DFT-r2SCAN gives Ca₄OPSb (I4mm) a peak center of the strongest Raman line of 147 cm⁻¹, a percent area of the most intense Raman band of 45, a Raman scattering efficiency of the most intense mode of 200 ×10⁻⁹ per cm per sr, a Raman efficiency summed over all modes of 450 ×10⁻⁹ per cm per sr and a mean optical dielectric constant of 7.01.

r²SCAN+rVV10 and r²SCAN gives FO₂P (P2₁2₁2₁) a peak center of the strongest Raman line of 604 cm⁻¹, a percent area of the most intense Raman band of 33, a Raman scattering efficiency of the most intense mode of 58 ×10⁻⁹ per cm per sr, a Raman efficiency summed over all modes of 180 ×10⁻⁹ per cm per sr and a mean optical dielectric constant of 2.32.